First-principles data

## O-vacancy defect near the interface of an amorphous Al₂O₃ film on amorphous InGa₃Zn₂O₈, 0.4 Å from interface 2 on the amorphous Al₂O₃ side
r2SCAN meta-GGA results
remark: one site in one model; shallow levels aren't counted; includes a wider rearrangement of the stack; a lower structure may be missing
thermodynamically stable charge state for all Fermi levels in the gap of amorphous InGa₃Zn₂O₈: 2 e

## Si₂Ti (Fddd, #70), fluorine interstitial, in equilibrium with F₂ at 1 bar, compound phases excluded
r²SCAN+rVV10 on rescaled r²SCAN geometries results
remark: not checked against measurements
log10 of the equilibrium concentration of dissolved F in atoms per host atom at 400 °C: -2.5
log10 of the equilibrium concentration of dissolved F in atoms per host atom at 800 °C: -3.0

## gaseous Y(SiH3)3, name: tris(silyl)yttrium
ωB97M-V//ωB97X-D3(BJ) results
contribution of yttrium 4d atomic orbitals to the molecular orbital holding the excess electron in the relaxed anion: 52 %
contribution of yttrium 5s atomic orbitals to the molecular orbital holding the excess electron in the relaxed anion: 25 %
share of the attached electron's orbital in the relaxed anion not accounted for by the isolated atoms' occupied shells: 17 %
rms radius of the added electron's orbital at the anion equilibrium geometry: 2.0 Å

## a 5-layer stack of WSe2 in AbA BcB AbA BaB AbA stacking, sites lettered from the bottom, anions in capitals
rev-vdW-DF2 with spin-orbit coupling results
remark: not checked against measurements
energy of the valence band top at the Gamma point measured from the vacuum level above: -5.017 eV
contribution of layer 1 from the bottom to the valence band maximum: 9 %
contribution of layer 2 from the bottom to the valence band maximum: 38 %
contribution of layer 3 from the bottom to the valence band maximum: 35 %
contribution of layer 4 from the bottom to the valence band maximum: 16 %
contribution of layer 5 from the bottom to the valence band maximum: 3 %

## chlorine-terminated Si(001)-2×1 surface, reaction Si2H6(g) + Cl* → SiH3* + SiH3Cl(g) (exchange with a surface group; the two bonds swap partners) at a surface Ge atom next to Ge, periodic surface cell, 2.36 nm²
transition-state theory on rev-vdW-DF2//r²SCAN+rVV10 results
remark: not checked against measurements
log10 of the gas-surface reaction rate in s⁻¹ per free site at a reactant gas pressure of 1 Torr and 400 °C: -12.2
log10 of the gas-surface reaction rate in s⁻¹ per free site at a reactant gas pressure of 1 Torr and 600 °C: -9.0
log10 of the gas-surface reaction rate in s⁻¹ per free site at a reactant gas pressure of 1 Torr and 800 °C: -7.0
log10 of the gas-surface reaction rate in s⁻¹ per free site at a reactant gas pressure of 1 Torr and 1000 °C: -5.5
log10 of the rate constant in s⁻¹ from the adsorbed state at 400 °C: -3.9

## gas-phase dissociative electron attachment e⁻ + GaMe2(SiH3) → GaMe2⁻ + SiH3
B2GP-PLYP-D3(BJ)//ωB97X-D3(BJ) results
remark: not checked against measurements
reaction threshold energy from thermochemistry at 0 K: 2.01 eV

## gas-phase GeH(NH₂)⁺ production via e⁻ + GeH(NH₂)₂ → GeH(NH₂)⁺ + NH₂ + 2e⁻
ωB97M-V//ωB97X-D3(BJ) results
remark: not checked against measurements
reaction threshold energy from thermochemistry at 0 K: 10.50 eV

## Ga-Zn-O in the amorphous phase (Ga:Zn at. ratio 1:5), Zn atom (bonded to 4 O; 3.74 Å from the defect) at an O vacancy (charge +2; the missing O was bonded to 4 Zn; nearest metals Zn at 2.4 Å, Zn at 2.5 Å, Zn at 2.5 Å, Zn at 2.7 Å and Zn at 3.6 Å)
r2SCAN meta-GGA results
remark: such values missed their lab check; a learned potential made the glass
electric quadrupole interaction constant C_Q(⁶⁷Zn): -23.6 MHz
EFG tensor asymmetry: 0.86

## gas-phase reaction B(NEt2)3 + HF → BF(NEt2)2 + HNEt2
CCSD(T)//PBE0-D3(BJ) results
remark: not checked against measurements; the barrier from the reactants' complex may be much higher
single-step enthalpy of the transition state relative to separated reactants at 298 K: 45.8 kJ mol⁻¹

## iPrOH adsorbed on bare AlN(10-10), molecular adsorbate, areal density 1.08 nm⁻²
r²SCAN+rVV10 results
remark: at best metastable, as a reacted form is lower in r2SCAN+rVV10
shortest O(adsorbate)-Al(surface) bond length: 1.89 Å
largest C-O bond length change, adsorbed minus free molecule: 0.044 Å
largest O-H bond length change, adsorbed minus free molecule: 0.011 Å

## clean (111) surface of copper, reaction RuO4 → RuO3* + O* at a full inhibitor layer of pyrrole (bound by pyrrole → C4H4N* + ½ H2; 4.0 per nm²), lateral cell area 1.48 nm², under 10 Pa of gas
transition-state theory on rev-vdW-DF2//r²SCAN+rVV10 results
remark: not checked against measurements; its electronic state is in doubt; the inhibitors move aside, over an unknown barrier; with estimated vibrations
Arrhenius activation energy for reaction from the adsorbed state (250 °C): 1.20 eV
lg(k/s⁻¹) for the reaction starting from the adsorbed state, 250 °C: 1.6
base-10 logarithm of the reverse rate coefficient in s⁻¹ at 250 °C: 7.1
log10(r_fwd / s⁻¹) per site at 250 °C, reverse reaction neglected: 1.6

## splitting of a free SnH(CF₃) molecule into neutral Sn(CF₃) and H fragments
r²SCAN-D4//ωB97X-D3(BJ) results
remark: not checked against measurements
bond dissociation energy at 0 K: 2.53 eV

## perovskite-structured PbTiO₃, (001) film at +3% biaxial strain, space group Pmc21
r²SCAN+rVV10 results
remark: not checked against measurements; functionals give different space groups
ΔE_strain relative to the unstrained structure: 79.8 meV per formula unit
average biaxial stress (+ tensile, − compressive): 3.6 GPa

## wurtzite AlN(0001) thin-film capacitor with its top and bottom Cu(001) electrodes shorted together, 8 cation layers thick, fcc Cu strained to match the film, abrupt interfaces, single domain
LDA on r²SCAN+rVV10 geometries results
remark: the same calculation in HSE06 missed its lab check; the electrode is strained by up to 6.4%
electron barrier height for polarization directed away from the interface: 3.09 eV
electron injection barrier at the electrode to which the polarization points: 2.25 eV
depth of the valence-band maximum below the electrode Fermi level (P away from the interface): 1.20 eV
Φ_p (P pointing toward the interface): 2.05 eV

## In-Ga-O in the amorphous phase (In:Ga at. ratio 2:1), Ga atom (with a share of the trapped electrons; neighbours O at 1.86, 1.91 and 1.96 Å; nearest metal In at 3.05 Å; 1.78 Å from the defect) at an O vacancy (charge 0; the missing O was bonded to 1 In and 2 Ga; nearest metals In at 1.7 Å, Ga at 1.8 Å, Ga at 2.5 Å, Ga at 3.3 Å and In at 3.4 Å)
r2SCAN meta-GGA results
remark: not checked against measurements; a learned potential made the glass; includes a lasting rearrangement of the glass; with the core hole its sign may differ
initial-state Ga 1s binding energy relative to the average for gallium in the defect-free film: 0.07 eV
initial-state chemical shift of the Ga 1s XPS binding energy from the same atom's defect-free value: 0.14 eV

## gaseous SnH2(OMe)⁺, cation of: dihydrido(methoxo)tin
ωB97M-V//ωB97X-D3(BJ) results
ground-state spin multiplicity (2S + 1): 1

## SiBrCl₂/TiSi(210) adsorption system (Si-terminated surface, crystal axes chosen so that b < c < a)
r²SCAN+rVV10//rev-vdW-DF2 results
remark: the same calculation in rev-vdW-DF2 missed its lab check
reaction energy of formation from gaseous HCl, SiH₄, HBr and H₂: -4.08 eV

## Ru2Al3 (I4/mmm), O trapped at a vacancy of Al, the lowest of the inequivalent Al sites, O next to 4 Al and 1 Ru, one Ru atom moved from its own site to a site of Al, including the vacancy's formation, O taken from O2 gas, removed Al referred to the pure element
r²SCAN+rVV10 on rescaled r²SCAN geometries results
remark: not checked against measurements
solution energy E_sol excluding zero-point energy: 0.86 eV
energy of dissolution (r2SCAN ZPVE included): 0.89 eV

## 3L MoS₂ (AbA-BcB-CaC), stacking written from the bottom layer up, anion sites capitalized
DFT-LDA results
remark: not checked against measurements
VB edge position relative to E_vac on the upper side: -5.554 eV
E_C − E_vac,top: -4.618 eV

## SnO2 (P42/mnm) with S on 2.08% of the O sites (1.1×10²¹ cm⁻³), periodic array of neutral dopants, at the undoped r2SCAN lattice, site symmetry m, no spin-orbit coupling
HSE06 on r²SCAN geometries results
remark: not checked against measurements; another form is close in energy, and other methods may prefer it
conduction band velocity renormalization v/v_undoped at the nominal Fermi level for one electron per dopant (corrected for Brillouin-zone folding): 1
spectral weight of the unfolded conduction band at the hypothetical E_F for n = N_dopant: 96 %
site-projected CB weight on S (at the filling level for 1 electron/dopant): 1.6 %
projected weight of the undoped conduction band on the atom to be replaced, at the level one electron per dopant would reach: 0.9 %

## Pca2₁ ZrO₂ with Ce on 6.25% of cation sites, the dopants filling neighbouring cation planes one after another along b, free of stress, Zr₃₀Ce₂O₆₄ per cell, easiest unconstrained route found for 180° polarization switching in 32 formula units
DFT (PBEsol) results
remark: not checked against measurements; its saddle is one of uniform reversal
ferroelectric switching barrier: 29.5 meV per formula unit

## lone bismuth adatom on bare cubic-phase TaN(100) with a distorted structure, adsorbed without reacting with the surface
r²SCAN+rVV10 results
remark: this method missed its lab check; the slab's magnetism may be an artefact; a soft, vacancy-free slab, unlike the real crystal
adsorption energy relative to the isolated gas-phase atom (positive = exothermic): 2.70 eV

## the aqueous equilibrium C5H9NO4 ⇌ C5H8NO4⁻ + H⁺, ligand, in any protonation state: L-glutamate
ωB97M-V/C-PCM//B3LYP-D4 with no outer waters and a literature proton hydration energy results
remark: the same calculation in ωB97M-V/SMD missed its lab check
pKa (25 °C): 5.0

## a-In–Ga–Zn–O with cation ratio In:Ga:Zn = 2:1:2, In atom (bonded to 5 O and 1 H; to 6 O without the defect; 2.16 Å from the defect) at an O vacancy holding two H (charge 0; as two H on metals; the missing O was bonded to 2 In, 1 Ga and 1 Zn; nearest metals Zn at 1.9 Å, In at 2.2 Å, Ga at 2.3 Å, In at 2.6 Å and Zn at 3.1 Å)
r2SCAN meta-GGA results
remark: such values missed their lab check, which had only other elements; a learned potential made the glass; includes a lasting rearrangement of the glass
¹¹⁵In NQCC (C_Q): -221 MHz
EFG tensor asymmetry: 0.86